Computed values

ScMn3Pb2 (P-3m1) by MACE-MPA-0 (machine-learned potential) (remark: not the ground state; doubtful: the cell and its end members may not have kept one structure) -> formation energy referenced to the P63/mmc phases of Sc2Pb and Mn2Pb -72.79 meV per atom